Task: estimate the RPBE//rev-vdW-DF2 result for the reaction Cu(acac)2* → Cu(acac)* + acac* on Al-terminated θ-CuAl2(001) precovered with 1.6 acac per nm² (1.83 nm² cell, acac: acetylacetonate) (remark: the barrier may be far too high, as the path may not begin at the reactant's lowest pose; the saddle has no imaginary mode on a rigid slab; the surface itself rearranges).
Answer: TS energy vs. gas-phase reactant 0.13 eV

Task: estimate the RPBE//rev-vdW-DF2 result for the reaction Mo((CH3)3CN)2(N(CH3)2)2* → Mo((CH3)3CN)(N(CH3)2)2* + (CH3)3CN* on Mo(110) precovered with 24.0 B per nm² (1.75 nm² cell) (remark: the saddle has no imaginary mode on a rigid slab; the surface itself rearranges; the search may have missed a lower arrangement of the layer; DFT didn't follow the whole path).
Answer: TS energy vs. gas-phase reactant 0.31 eV and coverage-induced shift of the transition-state energy from its clean-surface value, both relative to the gas phase 0.54 eV

Q: What does RPBE//rev-vdW-DF2 give for the elementary step SiCl(CH3)3* + * → SiCl(CH3)2* + CH3* on Ir(111) (remark: a lower path, on which other bonds change too, may exist)?
A: The TS energy vs. gas-phase reactant is 1.92 eV.

Q: What does rev-vdW-DF2 give for the reaction Rh(acac)(CO)2* → Rh(acac)(CO)* + CO* on Rh(111) precovered with 23.5 B per nm² (1.57 nm² cell, acac: acetylacetonate) (remark: this method missed its lab check on clean surfaces' barriers; the layer has a lower arrangement that the search missed; the surface itself rearranges; the search may have missed a lower arrangement of the layer; only an estimate, as no saddle converged)?
A: The TS energy vs. gas-phase reactant is -2.78 eV and the coverage-induced shift of the transition-state energy from its clean-surface value, both relative to the gas phase is 0.25 eV.

Task: estimate the rev-vdW-DF2 result for the reaction SiCl3CH3* → SiCl2CH3* + Cl* on Co/Si-terminated CoSi(100) (remark: this method missed its lab check; DFT didn't follow the whole path).
Answer: TS energy vs. gas-phase reactant -0.39 eV

Task: estimate the rev-vdW-DF2 result for the surface reaction ScCl3(ads) → ScCl2(ads) + Cl(ads) on Al/Sc-terminated Al3Sc(111) with 10.3 Sc adatoms per nm² (1.16 nm² cell) (remark: this method missed its lab check on clean surfaces' barriers).
Answer: TS energy vs. gas-phase reactant -3.90 eV and coverage-induced shift of the transition-state energy from its clean-surface value, both relative to the gas phase -1.62 eV

Q: What does RPBE//rev-vdW-DF2 give for the dissociation of adsorbed SiI4 into adsorbed SiI3 and I on the Ni/Si-terminated NiSi(111) surface (remark: the saddle is mainly another motion than the bond's breaking)?
A: The TS energy vs. gas-phase reactant is 0.37 eV.

Q: What does RPBE//rev-vdW-DF2 give for the reaction Ni(iPr-amd)2* → Ni(iPr-amd)* + iPr-amd* on Ni-terminated δ-Ni2Si(100) (axes b < a < c) (iPr-amd: N,N'-diisopropylacetamidinate) (remark: DFT didn't follow the whole path)?
A: The TS energy vs. gas-phase reactant is 0.52 eV.

Task: estimate the RPBE//rev-vdW-DF2 result for SiBr3N(CH3)2* → N(CH3)2* + SiBr3* on Si-terminated NbSi2(10-12).
Answer: TS energy vs. gas-phase reactant 1.89 eV

Task: estimate the RPBE//rev-vdW-DF2 result for the reaction Ru(acac)3* → Ru(CH3C(O)CHC(CH2)O)(acac)2* + H* on Ru(0001) precovered with 5.7 NH per nm² (1.59 nm² cell, acac: acetylacetonate).
Answer: TS energy vs. gas-phase reactant 2.72 eV and coverage-induced shift of the transition-state energy from its clean-surface value, both relative to the gas phase 1.43 eV

Q: What does RPBE//rev-vdW-DF2 give for the reaction AlH2(Cp)* → AlH(Cp)* + H* on Al/Ir-terminated IrAl(110) (remark: the saddle has no imaginary mode on a rigid slab)?
A: The TS energy vs. gas-phase reactant is -2.32 eV.

Task: estimate the optB88-vdW//rev-vdW-DF2 result for the elementary step SiH3Cl* + * → SiH3* + Cl* on C54-TiSi2(111) with Si termination (remark: the same calculation in rev-vdW-DF2 missed its lab check).
Answer: TS energy vs. gas-phase reactant 0.02 eV

Task: estimate the RPBE//rev-vdW-DF2 result for Me-amd loss from adsorbed Al(Me-amd)(C2H5)2, giving Al(C2H5)2* + Me-amd*, on Al/Ni-terminated NiAl(110) (Me-amd: N,N'-dimethylacetamidinate).
Answer: TS energy vs. gas-phase reactant 0.82 eV

Q: What does r2SCAN+rVV10//rev-vdW-DF2 give for the elementary step *SiI3OC(CH3)(CHC(CH3)(O)) → *SiI2OC(CH3)(CHC(CH3)(O)) + *I over Ru/Si-terminated RuSi(110) (CsCl type) (remark: the same calculation in rev-vdW-DF2 missed its lab check; it probably has a faster way to split)?
A: The TS energy vs. gas-phase reactant is -1.59 eV.

Task: estimate the RPBE//rev-vdW-DF2 result for the elementary step SiH3N(C(CH3)(NCH(CH3)2))(CH(CH3)2)* → SiH2N(C(CH3)(NCH(CH3)2))(CH(CH3)2)* + H* over CoSi2(111) with Si termination.
Answer: TS energy vs. gas-phase reactant 1.43 eV

Q: What does rev-vdW-DF2 give for the elementary step Al(CH3)Br2* + * → AlBr2* + CH3* on W(110) (remark: this method missed its lab check; only an estimate, as no saddle converged; a reactant or product has no intact minimum)?
A: The TS energy vs. gas-phase reactant is -0.72 eV.

Task: estimate the RPBE//rev-vdW-DF2 result for SiCl2F2_ads → SiCl2F_ads + F_ads on silicon-terminated tetragonal WSi2(112).
Answer: TS energy vs. gas-phase reactant 1.62 eV

Q: What does RPBE//rev-vdW-DF2 give for the reaction SiBr3CH3* → SiBr3* + CH3* on Si-terminated TaSi2(10-12) (remark: only an estimate, as no saddle converged; further bonds break past the saddle)?
A: The TS energy vs. gas-phase reactant is 2.38 eV.